Computed values

When the 6-cation-layer free-standing (0001) slab of hexagonal wurtzite AlN (P63mc) (2×2 supercell, 4 Cl⁻ adsorbed on the positive surface and as many H⁺ on the negative surface per 33 Å² cell) is calculated with r2SCAN+rVV10 (remark: not checked against measurements; unsure, as the film's gap is nearly or fully closed in r2SCAN+rVV10; includes the effect of the field from its faces' net charge; the bare film is only metastable), the energy change from the bare film (per pair of charges put on the faces, taking up HCl, negative if favorable) is -3.586 eV.